Task: estimate the PET-OMAD-S (machine-learned potential) result for Nb1 Ru2 Zn1 (space group Immm, No. 71).
Answer: polycrystalline P-wave velocity 5.685 km s⁻¹, transverse elastic wave velocity in the polycrystal 2.904 km s⁻¹ and θD from the mean sound velocity 399.5 K

Q: What does DD-r2SCANH give for the point defect Sn_Fe in Fe1 O3 Rb3 (space group C2/m, No. 12) (1 out of 6)?
A: The computed energy of the lowest unoccupied state relative to the highest occupied state is 2.433 eV, the net magnetic moment of the simulation cell (spin only) is 4 μ_B and the highest spin magnetic moment among all atomic sites is 3.965 μ_B.

Q: What does DFT-r2SCAN give for Cr5 Ni1 S8 (space group P-1, No. 2) (remark: not the ground state; doubtful)?
A: The ΔHf is -0.96 eV atom⁻¹.

Task: estimate the DFT-HSE06 result for ordered ZnAl₀.₇₅In₀.₂₅NO (space group P1, No. 1) (remark: doubtful: it includes the strain energy of another functional's geometry).
Answer: ΔE_mix vs. Pca21 ZnAlNO and Pca21 ZnInNO 15.51 meV atom⁻¹